HSE06 on r2SCAN geometries run on low-density a-InGaZnO4 (ρ = 5.53 g/cm³), O atom (bonded to 2 Ga and 1 Zn; 2.49 Å from the defect) at interstitial H (charge -1; as a hydroxyl; nearest metals Ga at 2.4 Å, Zn at 2.5 Å, Zn at 2.5 Å, Zn at 2.9 Å and Ga at 3.1 Å) (remark: such values missed their lab check; a learned potential made the glass; it may ionize in a larger cell; metals trap two of the electrons, and in HSE06 such forms are almost never as stable as charge +1; includes a lasting rearrangement of the glass) finished: quadrupole coupling C_Q of ¹⁷O = 5.60 MHz